Calculated properties

Compound & System & Functional & Remark & Shortest bond from adsorbate F to surface Zr [Å] \\
\hline
atomic F adsorbed on fluorinated monoclinic ZrO2(-111), with 18.0 F per nm² & coverage 0.75 per nm² & r²SCAN+rVV10 & the surface is metastable, as it has a lower form; a bond of the surface opens & 1.94 \\